Computed values

When the Li interstitial in cubic ordered AlSb0.75As0.25 in P-43m, cubic (ordered alloy, chemical potentials referenced to the elemental phases) is calculated with rev-vdW-DF2 with HSE06 band edges (remark: a lower state may be missing; not checked against measurements), the formation energy with Fermi level in mid gap is -0.61 eV and the most stable charge with Fermi level in mid gap is 1 e. When a Zn atom (bonded to 5 O; 3.41 Å from the defect) at an O vacancy with one H 3.9 Å away (charge -1; as H on metal; the missing O was bonded to 1 In and 3 Zn; the metals nearest to the vacant site are Zn at 1.5 Å, Zn at 1.7 Å, Zn at 1.8 Å, Zn at 2.6 Å and Zn at 2.9 Å) in amorphous indium-zinc oxide (1:3 In:Zn) is calculated with r²SCAN (remark: not checked against measurements; a learned potential made the glass; metals trap two of the electrons, and in HSE06 such forms are almost never as stable as charge +1; without the cell's charged background, about 0.2 eV higher per unit of positive charge; with the core hole its sign may differ), the initial-state Zn 1s binding-energy shift (relative to its element's mean in the defect-free film) is -0.16 eV and the initial-state Zn 1s binding-energy shift (relative to the same atom without the defect) is 0.05 eV. We ran B3LYP-D4/C-PCM on the aqueous cleavage of the Si-O bond of Si(OH)3-OB(OH)3⁻ (a cluster model of borosilicate glass) by two HF (extra explicit H2O: 3, etchant: 1 mol/L, preassociated, mechanism: associative) (remark: this method missed its lab check) and found that its Gibbs energy rise at 25 °C (between the two points that set ωB97M-V's barrier) is 77.7 kJ/mol. When copper on Al sites in the NiAl(110) / Ta-terminated WC-type TaN(0001) coincidence interface (area per solute 1.51 nm², supercell with 13:20 surface cells, rotation angle 16.1°, in-plane strains in TaN of 1.5% and -0.6%) is calculated with PBEsol (remark: the same calculation in r2SCAN missed its lab check; an idealized interface, with no sites tried inside the TaN; the conductor would break within itself first), the Rice-Wang change in the work of separation per solute atom (negative if embrittling) (solute on the NiAl fracture surface) is 0.65 eV. We ran ωB97M-V/SMD//B3LYP-D4 on the two-HF pathway for Si–N cleavage of the silicon nitride model cluster Si(NHSiH3)F2-NHSiH3 in water (extra explicit H2O: 3, etchant: 1 mol/L, preassociated, mechanism: associative) (remark: this method missed its lab check) and found that its Gibbs energy of the fifth transition state relative to the separated reactants (2 H transfers, 25 °C) is -37.9 kJ/mol, its Gibbs energy of the fifth intermediate relative to the separated reactants (adduct, 25 °C) is -62.6 kJ/mol, its Gibbs energy of the sixth transition state relative to the separated reactants (Si-N breaks, 25 °C) is -19.5 kJ/mol and its Gibbs energy of the product complex relative to the separated reactants (25 °C) is -89.4 kJ/mol. We ran PBEsol on HSE06 geometries on Na on Mg's site next to a vacancy of Mg in MgO in Fm-3m (charge 0, spin 3/2, about Cs symmetry, nucleus: O with 5 Mg at 2.04 to 2.08 Å, 3.05 Å from the atom with the most spin, mean of 2 alike) and found that its isotropic ¹⁷O hyperfine coupling a is -2.54 MHz, its axial ¹⁷O hyperfine coupling b (A∥ = a + 2b) is -5.07 MHz, its quadrupole coupling eQVzz/h of ¹⁷O is -1.08 MHz and its net spin on the atom (in its Voronoi cell) is 0.162 electrons. When the band of the bend of CH bonded to two C and Ru (the 7th highest in wavenumber of 7 such; 6 modes per cell) at the reacting site after the step RuCp2 → Ru(C5H5)* + C5H5* on pristine Ru(0001) slab (cell area 1.0 nm²) is calculated with r2SCAN+rVV10 (remark: not checked against measurements; the product may have lower forms), the infrared intensity (per cell, field normal to the surface) is 48 km/mol. When interstitial O near the interface of HfO2 on Ge(001) (0.5 Å into the Ge from interface 1, the upper (001) face of Ge against HfO2, bonded to 2 Ge at charge +2, bonded to 1 Ge + 1 Hf at charge -2) is calculated with HSE06 (remark: one site in one model; a metastable level; the defect moves or rebonds away from this site; its depth differs with its charge; this method missed its lab check), the transition level above valence band of Ge (-1/-2) is 0.26 eV, the transition level below conduction band of Ge (-1/-2) is 0.41 eV, the transition level above valence band of amorphous HfO2 (-1/-2) is 2.14 eV and the transition level below conduction band of amorphous HfO2 (-1/-2) is 3.42 eV. When an O atom (bonded to 3 In and 1 Zn; 3.38 Å from the defect) at an O vacancy (charge +2; the missing O was bonded to 3 In; nearest metals In at 2.2 Å, In at 2.4 Å, In at 2.7 Å, Ga at 2.8 Å and Zn at 3.3 Å) in a-InGaZnO (In:Ga:Zn = 2:3:1) is calculated with r²SCAN (remark: not checked against measurements; a learned potential made the glass; without the cell's charged background, about 0.2 eV higher per unit of positive charge; with the core hole its sign may differ), the initial-state O 1s binding-energy shift (relative to its element's mean in the defect-free film) is 0.32 eV and the initial-state O 1s binding-energy shift (relative to the same atom without the defect) is 0.26 eV. When a surface Ta atom (bonded to 3 N, and to 2 F of the adsorbate; 0.1 Å above the adsorbate-free surface's top heavy atom) beside reacted MoF6 (split into F4Mo (on Ta) and 2 × F (on Ta)) on bare θ-TaN(0001), ending in Ta (adsorbed at an areal density of 1.12/nm²) is calculated with RPBE ΔSCF on r2SCAN+rVV10 geometries (remark: its lab check passed, but had no case like this; the surface is metastable, as it has a lower form; other products may be lower), the core-level Ta 4f7/2 binding-energy shift (relative to the substrate's own line) is -0.16 eV. We ran r2SCAN+rVV10//rev-vdW-DF2 on the reaction NiCp2* → Ni(cyclo[CCHCHCHCH])(Cp)* + H* on Ni/Si-terminated NiSi(111) precovered with 2.6 N(CH3)2 per nm² (1.54 nm² cell) (remark: the same calculation in rev-vdW-DF2 missed its lab check on clean surfaces' barriers; any barrier to entering the layer is left out) and found that its energy of the transition state relative to the gas-phase reactant is -0.37 eV. We ran HSE06 on a Zr atom occupying a Hf lattice site adjacent to a Sn atom occupying a Hf lattice site in monoclinic HfO2 (charge -1, spin 1/2, about C1 symmetry, nucleus: O with 3 Hf at 2.11 to 2.20 Å and 1 Sn at 2.36 Å, 2.36 Å from the atom with the most spin) (remark: this charge is never the stable one) and found that its isotropic ¹⁷O hyperfine coupling a is -50.9 MHz, its axial ¹⁷O hyperfine coupling b (A∥ = a + 2b) is -7.48 MHz, its quadrupole coupling eQVzz/h of ¹⁷O is -0.71 MHz, its field-gradient asymmetry η is 0.77, its net spin on the atom (in its Voronoi cell) is 0.062 electrons and its net s spin on the atom (in its PAW sphere) is 0.006 electrons. When tetragonal TiO2 in I41/amd, tetragonal (anatase structure) is calculated with RPBE, the lattice constant a is 3.823 Å and the lattice constant c is 9.799 Å. We ran ωB97M-V/SMD//B3LYP-D4 on F⁻ attack on Si(SiH3)3–H (molecular model of silicon) in water with rupture of the Si–H bond (extra explicit waters: 4, etchant: 1 M, mechanism: associative) (remark: this method missed its lab check) and found that its electronic energy of the reactant complex relative to the separated reactants is -34.5 kJ/mol, its electronic energy of the first transition state relative to the separated reactants (Si-F forms) is -1.5 kJ/mol, its electronic energy of the intermediate relative to the separated reactants (adduct) is -4.5 kJ/mol, its electronic energy of the second transition state relative to the separated reactants (Si-H breaks and H transfer) is 80.3 kJ/mol and its electronic energy of the product complex relative to the separated reactants is -38.8 kJ/mol. When the reaction Al-N + NH3 → Al-NH2 + H-N of one molecule with one Al-N bond in Al3O3N with an amorphous structure (arithmetic mean across 3 typical bonds) is calculated with PBE0-D3(BJ) on r2SCAN+rVV10 geometries (remark: the same calculation in r2SCAN+rVV10 missed its lab check on reaction energies; a learned potential made the glass; the search is unsure in glasses with a metal; at some sites the attacked bond doesn't fully break; at some sites it includes a lasting rearrangement of the glass), the reaction energy (from the free gas and the empty glass, negative if favourable) is 1.60 eV. When an individual Ag atom on the (111) surface of Rh is calculated with transition-state theory on r2SCAN+rVV10 with PBEsol's prefactor (remark: this method missed its lab check on barriers; the slab's magnetism may be an artefact), the rate per path of hopping in the easiest direction (25 °C) is 4.5e+10 s⁻¹. When the F interstitial adjacent to a vanadium atom occupying a Si lattice site in 4H-SiC (4H polytype, charge -2, spin 1, on the hexagonal site of Si, about Cs symmetry, nucleus: C with 3 Si at 1.81 to 1.88 Å and 1 V at 2.08 Å, 2.08 Å from the atom with the most spin, mean of 3 alike) is calculated with HSE06, the principal ¹³C hyperfine value (smallest in size) is -11.8 MHz, the principal ¹³C hyperfine value (middle in size) is -12.0 MHz, the principal ¹³C hyperfine value (largest in size) is -12.4 MHz and the core-polarization part of the isotropic ¹³C hyperfine coupling is 2.20 MHz. We ran r²SCAN on cubic AlAs in F-43m, cubic (relaxed [111] tensile loading at a fixed hydrostatic pressure of 4 GPa, with the pressurized crystal as the stress and strain reference) and found that its transverse strain (perpendicular to the load and to [1-10], at 15% tensile strain) is -2.3 %, its transverse strain (perpendicular to the load and to [1-10], at 17.5% tensile strain) is -2.4 %, its transverse strain (perpendicular to the load and to [1-10], at 20% tensile strain) is -2.5 % and its transverse strain (perpendicular to the load and to [1-10], at 22.5% tensile strain) is -2.5 %. We ran ωB97M-V/SMD//B3LYP-D4 on H2O2 attack on the Ge–O bond of Ge(OH)F2–OSiH3, a cluster model of the oxide of SiGe, in aqueous solution, with the O–O bond of H2O2 retained (extra explicit waters: 3, etchant: 1 M, mechanism: associative) (remark: this method missed its lab check; another of the molecules may react from a side branch more easily) and found that its gas-phase electronic part of the Gibbs energy barrier at 25 °C is 94.8 kJ/mol, its continuum solvation part of the Gibbs energy barrier at 25 °C is -59.4 kJ/mol, its zero-point part of the Gibbs energy barrier at 25 °C is -5.2 kJ/mol, its thermal enthalpy part of the Gibbs energy barrier at 25 °C is -1.8 kJ/mol and its entropic (-TΔS) part of the Gibbs energy barrier at 25 °C is 5.2 kJ/mol. We ran HSE06 on r2SCAN+rVV10 geometries on rock salt AlN with Mg on 12.5% of the cation sites and Ge on 12.5% of the cation sites (stress-free, one quasi-random Al36Mg6Ge6N48 cell) (remark: not checked against measurements) and found that its highest filled level relative to the wurtzite phase's (aligned at the anions) is -0.03 eV and its lowest empty level relative to the wurtzite phase's (aligned at the anions) is 0.17 eV. We ran LAK on r2SCAN geometries on GaSb (F-43m) at a substitutional N doping level of 5.5×10²⁰ cm⁻³ (Sb-site dopant fraction x = 3.12%) (periodically repeated neutral impurity, at the pure host's r2SCAN+rVV10 lattice constants, SOC not included) (remark: not checked against measurements; the doped cell is a semimetal) and found that its shift of the valence band edge on doping (aligned at the host's cores) is -0.049 eV, its spectral weight kept by the valence band edge is 91 % and its share of the valence band edge on N is 1.1 %. We ran TASK on r2SCAN geometries on GaSb (F-43m) at a substitutional Cd doping level of 5.5×10²⁰ cm⁻³ (Ga-site dopant fraction x = 3.12%) (periodically repeated neutral impurity, at the pure host's r2SCAN+rVV10 lattice constants, SOC not included) (remark: the same calculation in HSE06 missed its lab check) and found that its computed change in the band gap (undoped host with as many holes in jellium) is 0.001 eV, its rise of the absorption edge (undoped host with as many holes in jellium) is 0.505 eV, its optical effective mass (undoped host with as many holes in jellium) is 0.307 m_e and its unscreened plasma energy (undoped host with as many holes in jellium) is 1.57 eV. When the removal of one surface atom as NH3(g) on originally pristine β-phase Si3N4(10-10) surface that has adsorbed 3.0 HBr per square nanometer (1.32 nm² surface cell) is calculated with rev-vdW-DF2//r2SCAN+rVV10 (remark: not checked against measurements; a rebuilt layer, which a real surface needn't reach; an upper bound), the removal energy (at the easiest site found, with any ligands taken from the surface) is 8.95 eV. We ran RPBE on cubic Co in Fm-3m, cubic ([100] tensile deformation with full transverse and shear relaxation) (remark: past the first instability in PBEsol) and found that its true tensile stress (at 45% tensile strain) is 32.1 GPa and its true tensile stress (at 47.5% tensile strain) is 31.7 GPa.